DFT results

Compound, Symmetry, Theory, Result
Ta4NiGe, I422, r2SCAN, Drude plasma energy ħΩ_p 2.02 eV; root-mean-square Fermi velocity 2.33 ×10⁵ m/s; electrical resistivity times electron MFP 31.2 ×10⁻¹⁶ Ω m²; lowest plasma frequency ωp 1.83 eV; plasma frequency along the direction where it is highest 2.36 eV; resistivity–mean free path product along the best axis 22.6 ×10⁻¹⁶ Ω m²
Cu2Si, Cmmm, r2SCAN, Drude plasma energy ħΩ_p 7.17 eV; root-mean-square Fermi velocity 9.71 ×10⁵ m/s; electrical resistivity times electron MFP 9.77 ×10⁻¹⁶ Ω m²; lowest plasma frequency ωp 6.85 eV; plasma frequency along the direction where it is highest 7.52 eV; resistivity–mean free path product along the best axis 8.99 ×10⁻¹⁶ Ω m²
MnPdRhO6, P-31c, r2SCAN, Drude plasma energy ħΩ_p 0.65 eV; root-mean-square Fermi velocity 0.79 ×10⁵ m/s; electrical resistivity times electron MFP 101 ×10⁻¹⁶ Ω m²; transport spin polarization 100 %
CaMgPd2, P4/mmm, r2SCAN, Drude plasma energy ħΩ_p 5.55 eV; root-mean-square Fermi velocity 8.69 ×10⁵ m/s; electrical resistivity times electron MFP 14.4 ×10⁻¹⁶ Ω m²; lowest plasma frequency ωp 3.99 eV; plasma frequency along the direction where it is highest 6.19 eV; resistivity–mean free path product along the best axis 11.9 ×10⁻¹⁶ Ω m²
ScMg3, Fm-3m, r2SCAN, Drude plasma energy ħΩ_p 4.68 eV; root-mean-square Fermi velocity 6.06 ×10⁵ m/s; electrical resistivity times electron MFP 13.8 ×10⁻¹⁶ Ω m²
Ca5Bi2As2, Cmce, r²SCAN+rVV10, Drude plasma energy ħΩ_p 2.63 eV; root-mean-square Fermi velocity 4.47 ×10⁵ m/s; electrical resistivity times electron MFP 33.6 ×10⁻¹⁶ Ω m²; lowest plasma frequency ωp 1.38 eV; plasma frequency along the direction where it is highest 3.24 eV; resistivity–mean free path product along the best axis 24.1 ×10⁻¹⁶ Ω m²
ZrTi3, Cmcm, r2SCAN, Drude plasma energy ħΩ_p 3.49 eV; root-mean-square Fermi velocity 3.28 ×10⁵ m/s; electrical resistivity times electron MFP 14.0 ×10⁻¹⁶ Ω m²; lowest plasma frequency ωp 3.39 eV; plasma frequency along the direction where it is highest 3.61 eV; resistivity–mean free path product along the best axis 12.1 ×10⁻¹⁶ Ω m²
LaRh2Zn3, P6/mmm, r2SCAN, Drude plasma energy ħΩ_p 4.53 eV; root-mean-square Fermi velocity 5.26 ×10⁵ m/s; electrical resistivity times electron MFP 13.3 ×10⁻¹⁶ Ω m²; lowest plasma frequency ωp 3.97 eV; plasma frequency along the direction where it is highest 5.48 eV; resistivity–mean free path product along the best axis 9.16 ×10⁻¹⁶ Ω m²